Computed values

With TASK, we obtain for In replacing Hf near the interface of an amorphous HfO2 layer on amorphous InGaZnO4 (layer: amorphous HfO2, distance from interface 1: 2.1 Å, bonded atoms: 7 O) (remark: one site in one model; involves a charge at which the stack's own anions bond to each other; the same calculation in HSE06 missed its lab check) a thermodynamic transition level ε(+1/-1) relative to the valence band maximum of amorphous InGaZnO4 of 0.57 eV. Calculations on terbium-doped HfO2 in the polar Pca2_1 phase, Tb on 6.25% of cation sites with compensating V_O on 1.56% of O sites (fully relaxed Hf30Tb2O63 supercell, one special quasi-random structure) with r2SCAN+rVV10 yield an εr^S (static, mean) of 21.2, a static dielectric constant for E ∥ a (long axis), clamped cell of 18.8, a constant-strain static dielectric constant, b-axis component of 22.4 and a polar-axis (c) static dielectric constant, strain-clamped of 22.3. Calculations on RuSi in Pm-3m (under a constant hydrostatic pressure of 8 GPa, in shear on (110) along [001], other stresses relaxed, stress and strain counted from the hydrostatic state) with r2SCAN meta-GGA (remark: past the first instability in r2SCAN) yield a shortest interatomic distance d(Ru–Si) at the highest stress for pairs that were neighbours before straining of 2.36 angstrom, a largest separation of initially neighbouring ruthenium and silicon atoms at the highest stress reached of 2.99 angstrom, a smallest ruthenium–ruthenium separation at maximum stress between atoms that were neighbours at zero strain of 2.93 angstrom, a length of the longest original Ru–Ru bond at the stress maximum of 3.00 angstrom, a smallest silicon–silicon separation at maximum stress between atoms that were neighbours at zero strain of 2.93 angstrom and a length of the longest original Si–Si bond at the stress maximum of 3.00 angstrom. With r2SCAN+rVV10, we obtain for the etch step *Ga + *OH + HBr(g) → *Ga-Br + H2O(g) (HBr turning OH into H2O) on GaN(0001) with 75% of the surface Ga atoms terminated by OH and 25% by H2O (surface area of 1.05 nm² per cell) (remark: not checked against measurements; a higher saddle may lie on the way; other bonds change too; the polar slab has an unscreened field; the saddle covers only a later part of the step; the saddle may be that of another motion; the surface is metastable, as it has a lower form) an energy barrier from the start of the reaction path of 0.26 eV and a TS energy relative to separated reactants of -0.63 eV. With r2SCAN meta-GGA, we obtain for N replacing O (N_O) in hexagonal lanthanum oxide (μ_tot(q = +7) = 0 μB, μ_tot(q = +6) = 1 μB, q = +7 in a metastable atomic configuration) (remark: it has rearranged away from the named sites; one charge is never the lowest (negative U); an unsure charge correction; one charge would lose its carrier to a band; from an extrapolated curve; such values missed their lab check) a structural relaxation energy of the q = +7 state from the atomic positions of the q = +6 state of 1.02 eV and a Huang–Rhys factor in charge state +7, starting from the geometry of charge state +6 of 30. With HSE06 on r2SCAN geometries, we obtain for an O atom (bonded to 1 In, 1 Ga and 1 Zn; 2.83 Å from the defect) at an O vacancy with one H 3.8 Å away (charge -1; as H on metal; the missing O was bonded to 3 Ga; the metals nearest to the vacant site are Ga at 1.4 Å, In at 2.1 Å, Zn at 2.4 Å, Ga at 3.3 Å and Ga at 3.4 Å) in amorphous mixed oxide of indium, gallium and zinc in the atomic proportions 1:3:2 (remark: such values missed their lab check; a learned potential made the glass; metals trap two of the electrons, and in HSE06 such forms are almost never as stable as charge +1) a ¹⁷O NMR quadrupolar coupling parameter C_Q of 5.04 MHz. With r2SCAN+rVV10, we obtain for a neutral S atom on C's site in (11-20)-oriented 4H-SiC with its surface capped by H atoms (in-plane supercell area of 1.07 nm²) (remark: this method missed its lab check; the dopant has lost some of that site's bonds) a segregation energy to the outermost atomic layer referenced to the fifth, negative if favourable of -1.70 eV and a segregation energy from the fifth atomic layer to the top atomic layer, with that site's H gone to the gas as ½ H2 (negative if favourable) of -2.51 eV. Calculations on Na migration by the interstitial mechanism in wurtzite BeO in P63mc (path: the lowest for long-range travel within one plane, charge +1) with r2SCAN meta-GGA (remark: not checked against measurements) yield a lowest principal value of the elastic dipole difference, saddle point minus orientation-averaged ground state (positive = expansive) of -3.5 eV, a ΔP2 (ΔP1 ≤ ΔP2 ≤ ΔP3), principal values of the saddle-point elastic dipole minus the orientation-averaged ground-state dipole, positive = expansive of -3.5 eV and a ΔP_max, largest principal elastic dipole of the transition state after subtracting the orientation-averaged ground-state dipole (positive for dilatation of the crystal) of 8.0 eV. With r2SCAN ΔSCF on r2SCAN+rVV10 geometries, we obtain for a C atom (bonded to N and 2 C; one of 2 alike) of intact adsorbed benzotriazole on fluorinated monoclinic HfO2(-111) surface (18.3 F/nm²) (surface coverage 0.76 nm⁻²) (remark: not checked against measurements; the surface is metastable, as it has a lower form; a bond of the surface opens) a core-level C 1s binding-energy shift (relative to C bonded to N and 2 C in gaseous benzotriazole, a mean over 2 such atoms) of 1.26 eV, an initial-state part of the C 1s shift (relative to C bonded to N and 2 C in gaseous benzotriazole, a mean over 2 such atoms) of 2.38 eV and a final-state (screening) part of the C 1s shift (relative to C bonded to N and 2 C in gaseous benzotriazole, a mean over 2 such atoms) of -1.12 eV. With r2SCAN+rVV10, we obtain for Sr-Ge co-doped wurtzite AlN with 25% Sr and 25% Ge on the cation sites (fully relaxed Al24Sr12Ge12N48 supercell, one special quasi-random structure) an average Bader charge per Al atom of 2.48 e, an average Bader charge per Sr atom of 1.44 e, an average Bader charge per Ge atom of 1.98 e and an average Bader charge per N atom of -2.10 e. Calculations on an ordered monolayer of the phosphonic acid C6H7O3P (R-PO(OH)2 → RPO3H* + ½ H2, R = phenyl) on bare (100) surface of ZrN with optB88-vdW on rev-vdW-DF2 geometries (remark: not checked against measurements; a small difference, which magnifies errors) yield a differential reaction energy per molecule from 3.18 to 3.82 molecules/nm² (negative = favorable) of -4.8 eV and a differential reaction energy per molecule from 3.82 to 4.77 molecules/nm² (negative = favorable) of -4.4 eV. Calculations on a Mo atom (in ClMoO2; bonded to 2 O and Cl, and to 2 W of the surface) of reacted MoO2Cl2 (split into ClMoO2 (on W) and Cl (on W)) on W(110)-(2×1)-O (θ = 1/2, 3-fold hollow sites) (surface coverage 0.88 nm⁻²) with RPBE ΔSCF on r2SCAN+rVV10 geometries (remark: not checked against measurements; other products may be lower; less sure for a transition metal in a compound) yield a Mo 3d5/2 CLS (reference: Mo bonded to 2 O and 2 Cl in MoO2Cl2 gas, adsorbate-free surface WF added) of -5.42 eV. With r2SCAN with semicore states, we obtain for an O atom (bonded to 1 In, 1 Ga and 2 Zn at 1.88 to 2.23 Å) in amorphous mixed oxide of indium, gallium and zinc in the atomic proportions 2:1:2 (quenched structure 5, no defects) (remark: such values missed their lab check; a learned potential made the glass) a ¹⁷O NMR quadrupolar coupling parameter C_Q of -2.33 MHz. With r2SCAN with HSE06 band edges, we obtain for Co on Zr's site in HfZrO4 in P-1 (an ordered alloy, with the pure elements as reservoirs) (remark: not checked against measurements) an energy of defect formation with the Fermi level at the gap centre of 8.46 eV and a q minimizing the formation energy E_f(q) at EF = Eg/2 above the VBM of -2 e. Calculations on one H2O molecule in GeSe2 in the amorphous state (static structure, most stable location in one simulation box, center-to-nearest-atom distance in undisturbed glass: 3.13 Å, shortest contact: H···Se 2.61 Å) with r2SCAN+rVV10 (remark: a learned potential made the glass) yield a harmonic wavenumber ν̃ of the 7th highest guest mode in a rigid glass matrix of 120 1/cm, a harmonic wavenumber ν̃ of the 8th highest guest mode in a rigid glass matrix of 110 1/cm and a harmonic wavenumber ν̃ of the 9th highest guest mode in a rigid glass matrix of 70 1/cm. Calculations on a Mg atom (in C5H5Mg; bonded to 5 C, and to Si of the surface) of the adsorbed product of the step Si-H* + MgCp2 → Si-Mg(C5H5)* + CpH on H-terminated Si0.5Ge0.5(100)-(2×1) (one H per dimer atom) (surface coverage 0.82 nm⁻²) with r2SCAN ΔSCF on r2SCAN+rVV10 geometries (remark: its lab check passed, but had no case like this; one random arrangement of the alloy; its calibration, in a metal, may not carry over; the product may have lower forms) yield a Mg 2p3/2 core ionization energy (relative to the vacuum level of the surface with no adsorbate, calibrated using one experimental peak) of 55.30 eV.